Computed values

LDA predicts that perovskite SrTiO3 with 4 Ba for Sr in 8 formula units (one quasi-random cell, (111) film at -2% biaxial strain, space group C2/c, pseudocubic axes a ≤ b ≤ c, single domain at 0 K and fixed strain) (remark: the same calculation in r2SCAN+rVV10 missed its lab check; functionals disagree on whether it's polar; for one orientation of the dopants; its symmetry isn't settled; omits the quantum motion that keeps real SrTiO3 non-polar) has a cross-plane relative permittivity εr from the D–E chord between ±1 MV/cm of 285, a P(1 MV/cm) − P(0) along the film normal of 25.11 μC cm⁻² and an out-of-plane Wst at 1 MV/cm of 6.56 J/cm³.
r²SCAN+rVV10 with PBEsol's Born charges and ε∞ predicts that (Be, Sb) co-doped rutile TiO₂ with 1 Be and 2 Sb on Ti sites in 16 formula units (minimum-energy configuration among those tried, relaxed to σ = 0, SG P1, ideal rutile axes a ≤ b, one domain, 0 K, constant strain) (remark: this method missed its lab check; the rutile cell is partly reconstructed; the rutile cell can't hold a distortion that may lower it; the cell is polar, so this may be a frozen ferroelectric's response; undoped rutile TiO2 comes out much too soft) has a ΔD/(ε0 ΔE) along c between E = ±1 MV/cm of 128, a field-induced polarization at 1 MV/cm along c (stiffer field polarity) of 11.13 μC cm⁻², an electrostatic energy density stored under a c-axis field of 1 MV/cm in the stiffer sense of 5.28 J/cm³, a dielectric polarization induced by a c-axis bias of 1 MV/cm of the softer polarity of 11.32 μC cm⁻² and a U_stored (E = 1 MV/cm, E ∥ c, softer polarity) of 5.39 J/cm³.
LDA gives Sr₄Ti₃O₁₀:Pb (Ruddlesden-Popper structure, 2 Pb in place of Sr per 2 f.u.) (lowest-energy arrangement among those sampled, no residual stress, space group P1̄, a ≤ b on the ideal RP lattice, single domain, 0 K, constant-strain conditions) (remark: the same calculation in r2SCAN+rVV10 missed its lab check; functionals disagree on whether it's polar) a differential permittivity along a averaged over fields from −1 to +1 MV/cm of 139, an a-axis polarisation induced by a field of 1 MV/cm of 12.22 μC cm⁻² and an energy storage density (ESD) for a field of 1 MV/cm parallel to a of 5.33 J/cm³.
r²SCAN+rVV10 with PBEsol's Born charges and ε∞ predicts that perovskite SrZrO3 with 2 interstitial H and 1 Sr vacancy in 8 formula units (lowest arrangement found, stress-free, space group Pm, pseudocubic axes a ≤ b ≤ c, single domain at 0 K and fixed strain) (remark: not checked against measurements; the cell is polar, so this may be a frozen ferroelectric's response) has a secant permittivity along b between ±1 MV/cm of 32.5, an induced polarisation along the b axis at 1 MV/cm of 2.79 μC cm⁻² and a stored energy density at 1 MV/cm along the b axis of 1.39 J/cm³.
r²SCAN+rVV10 with PBEsol's Born charges and ε∞ gives anatase-type TiO₂ with Ti-site co-doping by 1 Zn and 2 Ta per 16 formula units (lowest in energy of the arrangements tried, relaxed to σij = 0, P4̄m2 space group, ideal anatase frame with a ≤ b, one domain, fixed-strain response at 0 K) (remark: this method missed its lab check) a secant permittivity along b between ±1 MV/cm of 55.2, an induced polarisation along the b axis at 1 MV/cm of 4.80 μC cm⁻² and a stored energy density at 1 MV/cm along the b axis of 2.38 J/cm³.
r²SCAN+rVV10 with PBEsol's Born charges and ε∞ predicts that the 8-formula-unit BaZrO₃ perovskite supercell with 4 Sn substituted for Zr (single SQS cell clamped at its stress-free shape and volume, P42/mmc space group, pseudocubic setting with a ≤ b ≤ c, one domain, T = 0 K) (remark: not checked against measurements) has a ΔD/(ε0 ΔE) along c between E = ±1 MV/cm of 26.8, an induced polarization ΔPc (E ∥ c, 1 MV/cm) of 2.28 μC cm⁻² and a stored energy density U under an electric field of 1 MV/cm along c of 1.13 J/cm³.
GGA-PBEsol gives SrHfO₃ perovskite with 1 Zn on Hf sites and 1 oxygen vacancy per 8 f.u. (lowest-energy configuration found, zero stress, space group P1, pseudocubic axes a ≤ b ≤ c, single-domain response at 0 K and constant strain) (remark: not checked against measurements) a differential permittivity along a averaged over fields from −1 to +1 MV/cm of 28.7, a P(1 MV/cm) − P(0) along a in the stiffer sense of 2.45 μC cm⁻², an energy stored per unit volume at 1 MV/cm along a, in the less easily polarised sense of 1.22 J/cm³, a dielectric polarisation induced along a by a 1 MV cm⁻¹ field in the higher-permittivity sense of 2.45 μC cm⁻² and an energy storage density at 1 MV/cm along the a axis, in the softer sense of 1.23 J/cm³.
r²SCAN+rVV10 with PBEsol's Born charges and ε∞ predicts that a superlattice built from repeated rutile TiO₂/GeO₂ (101) bilayers (3 then 1 cation planes per repeat, cell relaxed to zero stress and then held fixed, P21/c symmetry, axes referred to ideal rutile, one domain, 0 K) (remark: this method missed its lab check; undoped rutile TiO2 comes out much too soft) has an effective dielectric permittivity across the layers for a field swing of ±1 MV/cm of 52.1, a polarization change ΔP⊥ under 1 MV/cm applied normal to the layers of 4.52 μC cm⁻² and an energy stored per unit volume at 1 MV/cm along the layer normal of 2.26 J/cm³.
LDA predicts that PbSnO₃ perovskite (unstressed R3c cell, pseudocubic setting a ≤ b ≤ c, monodomain, constant strain, 0 K) (remark: not checked against measurements; the cell is polar, so this may be a frozen ferroelectric's response) has a secant permittivity along b between ±1 MV/cm of 51.5, an induced polarization ΔPb at 1 MV/cm (E ∥ b, polarity with the weaker response) of 4.05 μC cm⁻², a stored energy density ∫E dP from 0 to 1 MV/cm along b, on the stiffer side of the P–E curve of 1.93 J/cm³, an induced dipole moment per unit volume at 1 MV/cm along the dielectrically softer sense of b of 4.89 μC cm⁻² and a stored energy density at 1 MV/cm along the b axis for the softer field polarity of 2.52 J/cm³.
r²SCAN+rVV10 with PBEsol's Born charges and ε∞ gives a Ruddlesden-Popper Sr₅Ti₄O₁₃ supercell (2 f.u.) containing 1 K on the Sr sublattice and 1 Ta on the Ti sublattice (lowest-energy arrangement found, stress-free, space group C2, axes of the ideal Ruddlesden-Popper cell with a ≤ b, single domain at 0 K, clamped strain) (remark: this method missed its lab check; the cell is polar, so this may be a frozen ferroelectric's response) a secant permittivity along b between ±1 MV/cm of 119, an induced polarisation along the b axis at 1 MV/cm of 10.41 μC cm⁻² and a stored energy density at 1 MV/cm along the b axis of 4.57 J/cm³.
GGA-PBEsol gives Mg-substituted rocksalt SrO (4 Mg_Sr per 16-f.u. cell) (single quasirandom supercell, lattice fixed at its zero-stress parameters, P1 symmetry, a ≤ b ≤ c in pseudocubic notation, single-domain state at 0 K) (remark: not checked against measurements) a differential permittivity along a averaged over fields from −1 to +1 MV/cm of 32.0, a P(1 MV/cm) − P(0) along a in the stiffer sense of 2.62 μC cm⁻², an energy stored per unit volume at 1 MV/cm along a, in the less easily polarised sense of 1.27 J/cm³, a dielectric polarisation induced along a by a 1 MV cm⁻¹ field in the higher-permittivity sense of 2.87 μC cm⁻² and an energy storage density at 1 MV/cm along the a axis, in the softer sense of 1.43 J/cm³.
r²SCAN+rVV10 with PBEsol's Born charges and ε∞ predicts that perovskite BaZrO3 with 2 Ga for Zr and 1 O vacancy in 8 formula units (lowest arrangement found, stress-free, space group Amm2, pseudocubic axes a ≤ b ≤ c, single domain at 0 K and fixed strain) (remark: not checked against measurements; its symmetry isn't settled) has a ΔD/(ε0 ΔE) along c between E = ±1 MV/cm of 42.2, an induced polarization ΔPc (E ∥ c, 1 MV/cm) of 3.65 μC cm⁻² and a stored energy density U under an electric field of 1 MV/cm along c of 1.81 J/cm³.
r²SCAN+rVV10 with PBEsol's Born charges and ε∞ predicts that perovskite SrZrO3 with 2 Nd for Sr and 1 Sr vacancy in 8 formula units (lowest arrangement found, stress-free, space group Pm, pseudocubic axes a ≤ b ≤ c, single domain at 0 K and fixed strain) (remark: not checked against measurements) has a differential permittivity along a averaged over fields from −1 to +1 MV/cm of 31.6, a P(1 MV/cm) − P(0) along a in the stiffer sense of 2.69 μC cm⁻², an energy stored per unit volume at 1 MV/cm along a, in the less easily polarised sense of 1.36 J/cm³, a dielectric polarisation induced along a by a 1 MV cm⁻¹ field in the higher-permittivity sense of 2.72 μC cm⁻² and an energy storage density at 1 MV/cm along the a axis, in the softer sense of 1.36 J/cm³.
LDA predicts that perovskite-type BaTiO₃ in which neodymium replaces 2 of the barium atoms and aluminum replaces 2 of the titanium atoms in 8 formula units (single SQS realization, stress-free, space group Cm, pseudocubic a ≤ b ≤ c, single-domain, 0 K, fixed-strain (clamped) response) (remark: the same calculation in r2SCAN+rVV10 missed its lab check; the cell is polar, so this may be a frozen ferroelectric's response) has a differential permittivity along a averaged over fields from −1 to +1 MV/cm of 161, a P(1 MV/cm) − P(0) along a in the stiffer sense of 12.39 μC cm⁻², an energy stored per unit volume at 1 MV/cm along a, in the less easily polarised sense of 4.76 J/cm³, a dielectric polarisation induced along a by a 1 MV cm⁻¹ field in the higher-permittivity sense of 15.86 μC cm⁻² and an energy storage density at 1 MV/cm along the a axis, in the softer sense of 5.09 J/cm³.
LDA gives anatase-type TiO₂ with Ti-site co-doping by 3 V and 1 Li per 16 formula units (lowest-energy configuration in the search, zero-stress geometry, symmetry P1, a ≤ b along the parent anatase axes, single-domain crystal at constant strain, 0 K) (remark: the same calculation in r2SCAN+rVV10 missed its lab check; the cell is polar, so this may be a frozen ferroelectric's response) a secant permittivity along b between ±1 MV/cm of 55.2, an induced polarization ΔPb at 1 MV/cm (E ∥ b, polarity with the weaker response) of 4.79 μC cm⁻², a stored energy density ∫E dP from 0 to 1 MV/cm along b, on the stiffer side of the P–E curve of 2.32 J/cm³, an induced dipole moment per unit volume at 1 MV/cm along the dielectrically softer sense of b of 4.80 μC cm⁻² and a stored energy density at 1 MV/cm along the b axis for the softer field polarity of 2.33 J/cm³.
r²SCAN+rVV10 with PBEsol's Born charges and ε∞ gives perovskite PbTiO3 with 4 Zr for Ti in 8 formula units (one quasi-random cell, stress-free, space group Cc, pseudocubic axes a ≤ b ≤ c, single domain at 0 K and fixed strain) (remark: this method missed its lab check; seems to include a switch that may be irreversible; the cell is polar, so this may be a frozen ferroelectric's response) a differential permittivity along a averaged over fields from −1 to +1 MV/cm of 351, a P(1 MV/cm) − P(0) along a in the stiffer sense of 12.43 μC cm⁻², an energy stored per unit volume at 1 MV/cm along a, in the less easily polarised sense of 5.57 J/cm³, a dielectric polarisation induced along a by a 1 MV cm⁻¹ field in the higher-permittivity sense of 49.61 μC cm⁻² and an energy storage density at 1 MV/cm along the a axis, in the softer sense of 14.81 J/cm³.
GGA-PBEsol predicts that Ruddlesden-Popper-type Ba₅Zr₄O₁₃ (stress-free, space group C2/c, the ideal Ruddlesden-Popper cell's axes a ≤ b, single domain at 0 K and fixed strain) (remark: not checked against measurements; its symmetry isn't settled) has a secant permittivity along b between ±1 MV/cm of 54.5, an induced polarisation along the b axis at 1 MV/cm of 4.74 μC cm⁻² and a stored energy density at 1 MV/cm along the b axis of 2.37 J/cm³.
GGA-PBEsol gives a superlattice built from repeated rutile TiO₂/HfO₂ (100) bilayers (m = 7, n = 1 alternating cation planes, zero-stress cell, space group P2, axes taken from the ideal rutile cell, one domain, 0 K, fixed strain) (remark: the same calculation in r2SCAN+rVV10 missed its lab check; the rutile cell can't hold a distortion that may lower it; functionals disagree on whether it's polar; the cell is polar, so this may be a frozen ferroelectric's response; undoped rutile TiO2 comes out much too soft) an effective dielectric permittivity across the layers for a field swing of ±1 MV/cm of 120, a polarization change ΔP⊥ under 1 MV/cm applied normal to the layers of 10.52 μC cm⁻² and an energy stored per unit volume at 1 MV/cm along the layer normal of 5.34 J/cm³.
GGA-PBEsol predicts that CaTiO₃ (perovskite, 8 f.u.) with 1 La-for-Ca and 1 Li-for-Ca substitutions (most stable configuration found, fully relaxed, Pm symmetry, pseudocubic a ≤ b ≤ c, clamped single-domain values at 0 K) (remark: the same calculation in r2SCAN+rVV10 missed its lab check; the perovskite cell's tilts and polarity may come from its cation order; seems to include a switch that may be irreversible; the cell is polar, so this may be a frozen ferroelectric's response; r2SCAN+rVV10 overestimates undoped CaTiO3's permittivity) has a secant permittivity along b between ±1 MV/cm of 175, an induced polarization ΔPb at 1 MV/cm (E ∥ b, polarity with the weaker response) of 9.37 μC cm⁻², a stored energy density ∫E dP from 0 to 1 MV/cm along b, on the stiffer side of the P–E curve of 4.08 J/cm³, an induced dipole moment per unit volume at 1 MV/cm along the dielectrically softer sense of b of 21.39 μC cm⁻² and a stored energy density at 1 MV/cm along the b axis for the softer field polarity of 9.49 J/cm³.
GGA-PBEsol predicts that (Zn, Sb) co-doped rutile TiO₂ with 4 Zn and 8 Sb on Ti sites in 12 formula units (lowest-energy ordering found, stress-free, P42/mnm symmetry, axes from the undistorted rutile structure (a ≤ b), single-domain clamped crystal at 0 K) (remark: the same calculation in r2SCAN+rVV10 missed its lab check; the gap is narrow, which makes responses unsure; undoped rutile TiO2 comes out much too soft) has a secant permittivity along b between ±1 MV/cm of 14.3, an induced polarisation along the b axis at 1 MV/cm of 1.18 μC cm⁻² and a stored energy density at 1 MV/cm along the b axis of 0.60 J/cm³.
r²SCAN+rVV10 with PBEsol's Born charges and ε∞ predicts that Zn-substituted rocksalt CaO (4 Zn_Ca per 16-f.u. cell) (single quasirandom supercell, lattice fixed at its zero-stress parameters, P1 symmetry, a ≤ b ≤ c in pseudocubic notation, single-domain state at 0 K) (remark: not checked against measurements; functionals give different space groups) has a differential permittivity along a averaged over fields from −1 to +1 MV/cm of 32.2, a P(1 MV/cm) − P(0) along a in the stiffer sense of 2.22 μC cm⁻² and an energy stored per unit volume at 1 MV/cm along a, in the less easily polarised sense of 1.11 J/cm³.
r²SCAN+rVV10 with PBEsol's Born charges and ε∞ predicts that the 8-formula-unit SrTiO₃ perovskite supercell with 6 Pb substituted for Sr (single SQS cell clamped at its stress-free shape and volume, P4mm space group, pseudocubic setting with a ≤ b ≤ c, one domain, T = 0 K) (remark: this method missed its lab check; the cell is polar, so this may be a frozen ferroelectric's response; omits the quantum motion that keeps real SrTiO3 non-polar) has a secant permittivity along b between ±1 MV/cm of 148, an induced polarisation along the b axis at 1 MV/cm of 13.02 μC cm⁻² and a stored energy density at 1 MV/cm along the b axis of 6.31 J/cm³.
r²SCAN+rVV10 with PBEsol's Born charges and ε∞ predicts that perovskite CaTiO3 with 1 Sr for Ca and 1 Zr for Ti in 8 formula units (one quasi-random cell, stress-free, space group P1, pseudocubic axes a ≤ b ≤ c, single domain at 0 K and fixed strain) (remark: this method missed its lab check; the perovskite cell's tilts and polarity may come from its cation order; the cell is polar, so this may be a frozen ferroelectric's response; r2SCAN+rVV10 overestimates undoped CaTiO3's permittivity) has a differential permittivity along a averaged over fields from −1 to +1 MV/cm of 169, a P(1 MV/cm) − P(0) along a in the stiffer sense of 14.32 μC cm⁻², an energy stored per unit volume at 1 MV/cm along a, in the less easily polarised sense of 5.38 J/cm³, a dielectric polarisation induced along a by a 1 MV cm⁻¹ field in the higher-permittivity sense of 15.42 μC cm⁻² and an energy storage density at 1 MV/cm along the a axis, in the softer sense of 4.68 J/cm³.
GGA-PBEsol predicts that anatase TiO2 with 1 Sc for Ti and 1 P for Ti in 16 formula units (lowest arrangement found, stress-free, space group P1, the ideal anatase cell's axes a ≤ b, single domain at 0 K and fixed strain) (remark: the same calculation in r2SCAN+rVV10 missed its lab check; the cell is polar, so this may be a frozen ferroelectric's response) has a secant permittivity along b between ±1 MV/cm of 68.3, an induced polarization ΔPb at 1 MV/cm (E ∥ b, polarity with the weaker response) of 5.91 μC cm⁻², a stored energy density ∫E dP from 0 to 1 MV/cm along b, on the stiffer side of the P–E curve of 2.69 J/cm³, an induced dipole moment per unit volume at 1 MV/cm along the dielectrically softer sense of b of 6.00 μC cm⁻² and a stored energy density at 1 MV/cm along the b axis for the softer field polarity of 2.75 J/cm³.
r²SCAN+rVV10 with PBEsol's Born charges and ε∞ gives PbTiO₃ perovskite (film orientation: (110), biaxial strain: +2%, space group: P1, axes: pseudocubic with a ≤ b, single domain, temperature: 0 K, fixed strain) (remark: this method missed its lab check; the cell is polar, so this may be a frozen ferroelectric's response) a cross-plane relative permittivity εr from the D–E chord between ±1 MV/cm of 73.5, an out-of-plane ΔP at 1 MV/cm (stiffer polarity) of 6.03 μC cm⁻² and a stored energy density U (E = 1 MV/cm, out of plane, stiffer polarity) of 2.91 J/cm³.
r²SCAN+rVV10 with PBEsol's Born charges and ε∞ gives the 8-formula-unit BaTiO₃ perovskite supercell with 4 Pb substituted for Ba (single SQS cell clamped at its stress-free shape and volume, P42mc space group, pseudocubic setting with a ≤ b ≤ c, one domain, T = 0 K) (remark: this method missed its lab check; the cell is polar, so this may be a frozen ferroelectric's response) a secant permittivity along b between ±1 MV/cm of 145, an induced polarisation along the b axis at 1 MV/cm of 12.75 μC cm⁻² and a stored energy density at 1 MV/cm along the b axis of 5.93 J/cm³.
r²SCAN+rVV10 with PBEsol's Born charges and ε∞ gives BaZrO₃ perovskite with 2 Na on Ba sites and 1 oxygen vacancy per 8 f.u. (lowest-energy configuration found, zero stress, Pmm2, pseudocubic axes a ≤ b ≤ c, single domain at 0 K, clamped strain) (remark: not checked against measurements; the cell is polar, so this may be a frozen ferroelectric's response) a secant permittivity along b between ±1 MV/cm of 45.8, an induced polarisation along the b axis at 1 MV/cm of 3.96 μC cm⁻² and a stored energy density at 1 MV/cm along the b axis of 2.18 J/cm³.